DFT results

[HSE06 hybrid DFT] cubic potassium bismuthide in No. 225: theoretical bandgap = 0.82 eV